First-principles data

* Si(100)-(2×1)-H phase with all dimers doubly occupied as H–Si–Si–H, band of the antisymmetric C-H stretch of CH3 bonded to O (6 modes per cell) at the reacting site after the step Si-H* + Hf(OMe)4 → Si-Hf(OMe)3* + MeOH, 1.2 nm² surface cell: rev-vdW-DF2 (remark: the product may have lower forms) harmonic vibrational frequency (intensity-weighted average) 2973 cm^-1
* diffusion of the Si vacancy along the (103)[010] symmetric tilt grain boundary in C11b MoSi2: r2SCAN (remark: not checked against measurements) migration barrier in the easiest direction minus the bulk's, plus the segregation energy -1.07 eV